compound	space group	case	method	remark	result	experimental value
Ta2VO6	P42/mnm	temperature: 300, grain: 50	Boltzmann equation in r2SCAN+U	without scattering by spins	mean lattice thermal conductivity at 300 K by the Boltzmann equation in r2SCAN+U 10.05 W/(m K); lattice thermal conductivity in its worst direction at 300 K by the Boltzmann equation in r2SCAN+U 9.16 W/(m K); ratio of the best direction's lattice thermal conductivity to the worst's at 300 K by the Boltzmann equation in r2SCAN+U 1.15; mean lattice thermal conductivity in r2SCAN+U at 300 K in grains of 50 nm 5.4 W/(m K)	-
BaSrLa2O4	P4/mmm	-	r2SCAN, from the optical spectrum	-	plasma energy of the free electrons 4.88 eV	-
L12 TiPd3	Pm-3m	-	r2SCAN	-	shear modulus 93 GPa; Young's modulus 241 GPa	-
Ti3Ge2O10	Cmm2	-	HSE06	without LO-TO splitting	top optical phonon 839 cm-1	-
Ra3ThHg4	P4/mmm	-	PBEsol	-	volume 33.6 Å³/atom	-
Zn4Ga3B3O13	P-43n	-	r2SCAN	-	density 4.69 g/cm³; energy above competing phases 79 meV/atom; cohesive energy 5.10 eV/atom	-
SrBeI4	I41/amd	-	r2SCAN+rVV10	-	density 4.28 g/cm³; energy above competing phases 52 meV/atom; cohesive energy 3.17 eV/atom	-
Sr2Hf7O16	R-3	-	HSE06	-	theoretical least direct gap 6.34 eV; theoretical band gap with spin-orbit coupling 6.14 eV	-
Ba3P	P-31m	-	r2SCAN+rVV10	-	bulk modulus 11 GPa	-
delafossite CuScO2	R-3m	-	r2SCANh	-	static permittivity 11.6	-
Sc4Pd	I4/mmm	-	r2SCAN+rVV10	-	bulk modulus 72 GPa	-
LiGaSi2SeS	P-3m1	-	r2SCAN+rVV10	-	shear modulus 27 GPa; Young's modulus 68 GPa	-
Ge3SiS8	I-4	(100)-oriented surface	r2SCAN+rVV10	-	surface energy 0.59 J/m2	-
Sn5SeS4	Cmc21	-	r2SCAN	-	density 5.03 g/cm³; energy above competing phases 8 meV/atom; cohesive energy 3.54 eV/atom	-
In7Se2S7	C2/m	-	r2SCAN+rVV10	-	contrast of the reflectance between polarisations at 555 nm 3 points	-
WZ GaAs	-	(10-10)-oriented surface	r2SCAN	-	ionization energy 5.09 eV	GaAs (F-43m): ionisation energy 5.5 eV (sum of gap and electron affinity)
Sc7Se8	Fm-3m	-	r2SCAN	-	density 4.89 g/cm³; energy above competing phases 6 meV/atom; cohesive energy 5.13 eV/atom; states at Fermi level 0.48 per eV per atom	-
C54 TiSi2	Fddd	spin-orbit: if heavy	linear response in r2SCAN	-	electron-phonon coupling λ 0.30	-
Ir2WO6	P321	-	r2SCAN+U	-	energy of formation -1.38 eV/atom	-
orthorhombic WO2	Pnma	temperature: 300	HSE06	-	lattice thermal conductivity along c at 300 K by the Boltzmann equation in HSE06 23.01 W/(m K); rise in the lattice thermal conductivity in HSE06 at 300 K with one isotope of each element 1.9 %	-
InNbO2F	P4/mmm	-	r2SCAN	-	net moment 0.00 μB/atom	-
Tm3Mg11	Immm	(031)-oriented surface	r2SCAN	-	work function 3.61 eV	-
MgVO2	P4/mmm	temperature: 300	r2SCAN+U	-	share of the heat-carrying phonons' scattering that is by four-phonon collisions at 300 K by the Boltzmann equation in r2SCAN+U 10.0 %; free path beyond which half of the heat is carried at 300 K by the Boltzmann equation in r2SCAN+U 39.2 nm	-
Ga3SiCN3	Pm	-	r2SCAN	-	shear modulus 133 GPa; Young's modulus 328 GPa	-